LaNbSe<sub>4</sub> (C2/c) by MACE-MPA-0 (machine-learned potential) -> Hill shear modulus 13.35 GPa, E<sub>Hill</sub> 36.23 GPa, VRH Poisson's ratio 0.356, longitudinal wave speed c<sub>L</sub> in a polycrystal 3.276 km s⁻¹, speed of sound (shear waves, polycrystal) 1.548 km s⁻¹, Debye temperature from elastic constants 172.4 K
SrB<sub>2</sub>SiS<sub>6</sub> (P1) by HSE (remark: doubtful) -> effective mass of electrons 0.48 m_0
TiN (R3m) by MACE-MPA-0 (machine-learned potential) -> E − E<sub>rocksalt</sub> 140.9 meV/atom
Po<sub>3</sub>Se<sub>4</sub>S<sub>2</sub> (P1) by optB86b-vdW -> directional harmonic mean hole mass ⟨1/m<sub>h</sub>*⟩⁻¹ 0.235 m_0